Task: estimate the r²SCAN+rVV10 with HSE06 band edges result for hexagonal BeO (112̄0) on top of orthorhombic Ag₂SiO₃ (001).
Answer: valence offset (film less substrate) -1.81 eV and conduction offset (film less substrate) 5.77 eV